Computed values

Q: What does PBEsol on r²SCAN geometries give for vanadium diffusing by the vacancy mechanism in NbB$_2$ (space group No. 191) (substitutional on the Nb site, paired with V_Nb)?
A: The magnetic moment of V in the lowest-energy state is 0 μ_B.

Task: estimate the PBEsol on r²SCAN geometries result for vanadium diffusing by the vacancy mechanism in Ti$_2$AlN (space group No. 194) (substitutional on the Al site, paired with V_Al).
Answer: magnetic moment of V in the lowest-energy state 0 μ_B

Q: What does RPBE on r²SCAN geometries give for vanadium replacing Si in NiSi (space group No. 62)?
A: The μ(V) is 1.55 μ_B.